{"compound": "orthorhombic Sr2MnPt7P3", "space_group": "F222", "system": "B_{P} center (4-fold site), substituted fraction x = 1/6", "method": "r²SCAN", "cell length a [Å]": 5.739, "b [Å]": 5.751, "lattice parameter c [Å]": 26.91, "average bond length at the dopant site (4 nearest neighbors) [Å]": 2.178, "per-atom volume change ΔV/V0 [%]": -2.129}
{"compound": "orthorhombic CsBeBr3", "space_group": "Cmc2_1", "method": "r²SCAN", "ΔEf [eV atom⁻¹]": -1.68}
{"compound": "trigonal PdF3", "space_group": "P321", "system": "Cu_{Pd} center (site 1 of 2), substituted fraction x = 1/9", "method": "r²SCAN", "cell length a [Å]": 5.214, "lattice parameter c [Å]": 7.157, "average bond length at the dopant site (6 nearest neighbors) [Å]": 1.977, "per-atom volume change ΔV/V0 [%]": -8.362}
{"compound": "TaMn2S6", "space_group": "C2/m", "system": "neutral H interstitial, 27-atom cell", "method": "LDA", "mean density of states in a window of roughly ±0.4 eV centred on EF [states/eV per atom]": 0.419, "spin polarisation of the electronic states near the Fermi level [%]": -63.50, "net μ_spin per cell [Bohr magnetons]": 14.36, "maximum spin magnetic moment on a single atom [Bohr magnetons]": 2.577}
{"compound": "orthorhombic Rb2CdSn", "space_group": "Cmcm", "system": "neutral Rb_{i} center, 32 atoms per supercell", "method": "HSE", "calculated max. energy gap near EF [eV]": 0.318, "maximum spin magnetic moment on a single atom [Bohr magnetons]": 0.016}
{"compound": "monoclinic Pt2Se3Te", "space_group": "C2/m", "system": "sheet, 2 layers thick", "method": "r²SCAN+rVV10", "cleavage energy [J m-2]": 0.41}
{"compound": "cubic Cs2RbAsF6", "space_group": "Fm-3m", "method": "r²SCAN", "cell length a [Å]": 9.431}
{"compound": "tetragonal ThFe2Ge2(101) slab", "space_group": "I4/mmm", "system": "film 3.8 angstroms in thickness", "method": "HSE03", "electron work function [eV]": 4.54}
{"compound": "monoclinic Rb4CdZnSn2", "space_group": "C2/m", "system": "In_{Cd} center, 16.7% In doping", "method": "r²SCAN", "cell length a [Å]": 8.646, "b [Å]": 11.41, "lattice parameter c [Å]": 6.575, "average bond length at the dopant site (2 nearest neighbors) [Å]": 2.767, "per-atom volume change ΔV/V0 [%]": -0.540}
{"compound": "tetragonal BaHAt(100) slab", "space_group": "P4/nmm", "system": "film 14.2 angstroms in thickness", "method": "HSEsol", "calculated min. direct gap [eV]": 3.586}
{"compound": "WCo2Ni", "space_group": "I-4m2", "system": "(100) surface, 3.5 Å film", "method": "PBEsol+SOC", "mean density of states in a window of roughly ±0.2 eV centred on EF [states/eV per atom]": 1.757, "maximum spin magnetic moment on a single atom [Bohr magnetons]": 1.570, "largest magnitude of the atomic orbital moment μL [Bohr magnetons]": 0.109}
{"compound": "Ti3TaC2N2", "space_group": "R-3m", "method": "SevenNet-l3i5 (machine-learned potential)", "average volume per atom [Å3/atom]": 10.2}
{"compound": "tetragonal Mg2MnIr5B2", "space_group": "P4/mbm", "system": "neutral B_{Mn} center, 40 atoms per supercell", "method": "r²SCAN", "remark": "not the ground state", "mean density of states in a window of roughly ±0.4 eV centred on EF [states/eV per atom]": 0.329, "spin polarisation of the electronic states near the Fermi level [%]": 20.56, "net μ_spin per cell [Bohr magnetons]": 9.912, "maximum spin magnetic moment on a single atom [Bohr magnetons]": 3.581}
{"compound": "rhombohedral Al5P2Sb3", "space_group": "R3m", "system": "neutral V_{Sb} center (site 1 of 3), 70 atoms per supercell", "method": "r²SCAN", "remark": "doubtful: the moment doesn't fit the electron count, so bands are partly filled on this k-mesh", "net μ_spin per cell [Bohr magnetons]": 0.750, "maximum spin magnetic moment on a single atom [Bohr magnetons]": 0.069}
{"compound": "rhombohedral PbBi2SnO6", "space_group": "R-3", "system": "neutral Sn_{Bi} center, 40-site supercell, all Δμ = 0 relative to the elemental phases", "method": "OFR2", "remark": "doubtful: the cells may differ in a second way, such as a distortion that only some of them made, so their differences needn't come from the stated change", "E_f [eV]": -0.02}
{"compound": "tetragonal Cr2Co5Ir", "space_group": "I4/mmm", "method": "MACE-MPA-0 (machine-learned potential)", "compression modulus [GPa]": 208}
{"compound": "orthorhombic Cr3Co5", "space_group": "Cmmm", "method": "optB88-vdW", "mean density of states in a window of roughly ±0.4 eV centred on EF [states/eV per atom]": 1.590, "maximum spin magnetic moment on a single atom [Bohr magnetons]": 0.000}
{"compound": "rhombohedral BaSrZnAl(11-20) slab", "space_group": "R3m", "system": "film 6.7 angstroms in thickness", "method": "r²SCAN+SOC", "remark": "doubtful: it includes the strain energy of another functional's geometry", "surface energy σ [J m-2]": 0.59}
{"compound": "orthorhombic Al4SiN2S", "space_group": "Fmm2", "method": "HSE", "calculated bandgap [eV]": 0.00}
{"compound": "Y3NiIn2Ga3", "space_group": "P-62m", "system": "(10-10) surface, 6.1 Å film", "method": "BEEF-vdW", "electron work function [eV]": 3.68}
{"compound": "InSb2Te4", "system": "neutral Te_{In} center in a sheet, 28-site supercell, all Δμ = 0 relative to the elemental phases", "method": "MACE-MPA-0 (machine-learned potential)", "remark": "doubtful", "E_f [eV]": 0.98}
{"compound": "Hf4RuRh", "space_group": "P4/mmm", "method": "PBEsol+DMFT", "largest lasting magnetic moment of any d shell in the paramagnetic regime [Bohr magnetons]": 0.070, "max. instantaneous d moment [Bohr magnetons]": 1.456, "mass enhancement m*/m": 1.034}
{"compound": "tetragonal K2MgH4(001) slab", "space_group": "I4/mmm", "system": "film 13.4 angstroms in thickness", "method": "GGA-PBEsol", "surface energy σ [J m-2]": 0.13}
{"compound": "hexagonal ScSH(11-20) slab", "space_group": "P-6m2", "system": "film 5.2 angstroms in thickness", "method": "HSE", "calculated min. direct gap [eV]": 1.800}